DFT results

HISS run on a Si dangling bond (backed by three Si) near the interface of Al2O3 on Si(001), 0.5 Å into the Si from interface 2, the lower (001) face of Si against Al2O3, total charge +1, reaction: Si-H + H on an anion → bare Si + H2 (remark: one path at one site in one model; the same calculation in HSE06 missed its lab check) finished: energy of the reaction's starting structure, taking an isolated uncharged dangling bond plus free H₂ plus a hole at the silicon valence-band top as zero = -2.07 eV, transition-state energy relative to the isolated neutral dangling bond, gas-phase H₂ and a hole at the Si valence-band maximum = 0.10 eV, ΔE of the final state (reference: dangling bond alone at q = 0, free H₂, one hole at the Si VBM) = -0.24 eV